First-principles data

| compound | case | theory | VTS per cation [Å³] | axial ratio c/a of the saddle-point configuration | calculated bandgap energy (at the transition state) [eV] |
|---|---|---|---|---|---|
| wurtzite AlN with 25% Mg and 25% Ge on the cation sublattice | no applied stress, one quasirandom Al24Mg12Ge12N48 supercell, single-domain homogeneous reversal by way of the h-BN-type structure | r²SCAN+rVV10 | 20.79 | 1.277 | 1.46 |